formula & space group & system & experimental value & functional & result \\
\hline
Al5PSb4 & I-4 & +1.2% biaxial strain in the (001) plane & - & DFT (PBEsol) & lowest optical phonon at the zone centre (negative if imaginary) 80.35 cm⁻¹; mean lattice thermal conductivity at 300 K 24.03 W/(m K); lattice thermal conductivity across the c axis at 300 K 24.27 W/(m K); lattice thermal conductivity along the c axis at 300 K 23.56 W/(m K); mean lattice thermal conductivity at 300 K with a single isotope of each element 24.40 W/(m K) \\
Ta2GaC MAX phase & P63/mmc & -2.4% biaxial strain in the (0001) plane & - & DFT (PBEsol) & lowest optical phonon at the zone centre (negative if imaginary) 62.08 cm⁻¹ \\
Mg₄CsPAs₂ & P4/mmm & -2% (100) biaxial strain & - & vdW-DF3-opt1 & lowest optical phonon at the zone centre (negative if imaginary) 54.34 cm⁻¹ \\
thortveitite-type Sc₂Si₂O₇ & - & +3% (100) biaxial strain & unstrained Sc2Si2O7 (thortveitite, C2/m): refractive index = 1.793 (single crystal, at 589 nm, middle principal value) & DFT (PBEsol) & lowest optical phonon at the zone centre (negative if imaginary) 139.8 cm⁻¹; mean electronic relative permittivity 3.600; long-wavelength refractive index (mean over directions) 1.897 \\
V-Ru-Pt-Au compound VRuPtAu & Pmmm & +3% (100) biaxial strain & - & MACE-MPA-0 (machine-learned potential) & lowest optical phonon at the zone centre (negative if imaginary) -60.34 cm⁻¹ \\
cesium strontium fluoride Cs₂SrF₄ & I4/mmm & - & - & PET-OMAD-S+D3(BJ) (machine-learned potential) & lowest optical phonon at the zone centre (negative if imaginary) 17.55 cm⁻¹ \\
silver copper titanium telluride Ag₂Cu₂TiTe₄ & I4̄2m & +1.5% biaxial strain parallel to (001), zero out-of-plane strain & - & DFT (PBEsol) & lowest optical phonon at the zone centre (negative if imaginary) 47.97 cm⁻¹ \\
lead tin telluride Pb₄SnTe₅ & R3̄m & - & - & MACE-MPA-0 (machine-learned potential) & lowest optical phonon at the zone centre (negative if imaginary) 28.35 cm⁻¹ \\